Calculated properties

[HSE06 ΔSCF] SiO2/Si3N4 interface, added B atom (bonded to 3 N at 1.46 to 1.50 Å; 6.6 Å into the amorphous Si3N4 from the interface) at a Si dangling bond (backed by three N) with B in place of the Si (charge 0; 6.6 Å into the amorphous Si3N4 from the interface) in a stack (remark: atoms' shifts narrowly missed their lab check; one small model of the interface): core-level B 1s binding energy (from the valence band maximum of amorphous Si3N4, calibrated to one measured line) = 189.67 eV
[PBEsol ΔSCF on r2SCAN+rVV10 geometries] bare a-Al2O3, B atom (in BCl2; bonded to 2 Cl, and to 2 O of the surface) of reacted BCl3 (split into BCl2 (on Al and O) and Cl (on Al)), coverage 0.90 per nm² (remark: its lab check passed, but had no case like this; one small patch, and a learned potential made the glass; other products may be lower): core-level B 1s binding energy (from the vacuum level of the adsorbate-free surface, calibrated to one measured line) = 199.23 eV